Task: estimate the r²SCAN+rVV10 result for a C atom (in C4H12NSi; bonded to 2 H, N and C; one of 2 alike) of the adsorbed product of the step SiH2(NEt2)2 → SiH2(NEt2)* + NEt2* on bare wurtzite ZnO(10-10) (coverage 0.75 per nm²) (remark: the product may have lower forms).
Answer: interatomic distance between bonded C and H atoms 1.10 Å, interatomic distance between bonded C and N atoms 1.50 Å, C-C bond distance 1.52 Å and vertical offset Δz from the highest non-H atom of the pre-adsorption surface 2.3 Å

Q: What does r²SCAN+rVV10 give for a C atom (in C6H14NSi; bonded to H, N and 2 C; one of 2 alike) of reacted SiH3(NiPr2) (split into C6H14NSi (on Pt) and 3 × H (on Pt)) on bare Pt(111) slab (at a coverage of 0.94/nm²) (remark: other products may be lower)?
A: The interatomic distance between bonded C and H atoms is 1.09 Å, the interatomic distance between bonded C and N atoms is 1.48 Å, the C-C bond distance is 1.53 Å and the vertical offset Δz from the highest non-H atom of the pre-adsorption surface is 4.2 Å.

Q: What does r²SCAN+rVV10 give for a C atom (in C5H5Mg; bonded to H, 2 C and Mg; one of 5 alike) of the adsorbed product of the step O-H* + MgCp2 → O-Mg(C5H5)* + CpH on hydroxylated m-HfO2(001) at a bridging OH coverage of 7.6 nm⁻² (at a coverage of 0.95/nm²) (remark: the product may have lower forms)?
A: The interatomic distance between bonded C and H atoms is 1.08 Å, the shortest C-C bond distance is 1.41 Å, the upper end of the C–C bond-length range is 1.42 Å, the interatomic distance between bonded C and Mg atoms is 2.37 Å and the vertical offset Δz from the highest non-H atom of the pre-adsorption surface is 2.6 Å.

Task: estimate the r²SCAN+rVV10 result for a C atom (in C6H14NSi; bonded to H, N and 2 C; one of 2 alike) of reacted SiH3(NiPr2) (split into C6H14NSi (on Ta) and 3 × H (on Ta)) on bare Ta(110) slab (at a coverage of 0.81/nm²) (remark: other products may be lower).
Answer: interatomic distance between bonded C and H atoms 1.10 Å, interatomic distance between bonded C and N atoms 1.48 Å, C-C bond distance 1.52 Å and vertical offset Δz from the highest non-H atom of the pre-adsorption surface 4.0 Å

Q: What does r²SCAN+rVV10 give for a C atom (bonded to 2 H and 2 C; C-C 1.52 to 1.53 Å) of intact adsorbed BuPO3H2 on a-Al2O3 (7.2 OH/nm²) (at a coverage of 0.45/nm²) (remark: one small patch, and a learned potential made the glass; the surface is metastable, as it has a lower form)?
A: The interatomic distance between bonded C and H atoms is 1.09 Å and the vertical offset Δz from the highest non-H atom of the pre-adsorption surface is 0.9 Å.

Task: estimate the r²SCAN+rVV10 result for a C atom (bonded to 3 H and Al; one of 2 alike) of intact adsorbed AlMe3 on pristine GaAs (110) facet (at a coverage of 0.74/nm²).
Answer: interatomic distance between bonded C and H atoms 1.09 Å, interatomic distance between bonded C and Al atoms 1.95 Å and vertical offset Δz from the highest non-H atom of the pre-adsorption surface 3.3 Å

Q: What does r²SCAN+rVV10 give for a C atom (in C2H6GaO3; bonded to 3 H and Ga) of the adsorbed product of the step O-GaMe2* + O3 → O-GaMe(OOOMe)* (earlier: GaMe3 binds at O-H and loses Me as CH4) on OH-terminated α-cristobalite SiO2(101) bearing 4.9 single Si–OH groups per square nanometer (at a coverage of 0.61/nm²) (remark: the product may have lower forms)?
A: The interatomic distance between bonded C and H atoms is 1.09 Å, the interatomic distance between bonded C and Ga atoms is 1.92 Å and the vertical offset Δz from the highest non-H atom of the pre-adsorption surface is 2.3 Å.